Calculated properties

amorphous SiO₂ on an amorphous InGaZnO₄ substrate, interstitial O (charge 0; 1.7 Å into the amorphous InGaZnO4 from the interface; nearest its centre are O at 0.0 Å, O at 1.4 Å and Ga at 1.9 Å) in a stack
functional: PBEsol on HSE06 geometries
remark: atoms' shifts narrowly missed their lab check; one small model of the interface
initial-state shift in the 1s binding energy of one oxygen atom caused by the defect centered 2.9 Å away: -0.22 eV
defect-induced initial-state O 1s binding-energy shift for one atom 3.0 Å from the defect center (3rd highest value among 3 site types at that distance): -0.06 eV
initial-state ΔBE(O 1s) due to the defect (single atom, 2nd highest ΔBE of 3 site types 3.0 Å from defect center): 0.01 eV
defect-induced O 1s core-level binding energy shift (initial-state approximation, single atom at 3.0 Å from the defect centre, highest-valued of 3 groups there): 0.11 eV
mean initial-state O 1s core-electron binding energy shift (ΔCEBE) induced by the defect on 2 atoms lying 3.2 Å from its centre: -0.04 eV
initial-state shift in the 1s binding energy of one oxygen atom caused by the defect centered 3.4 Å away: 0.10 eV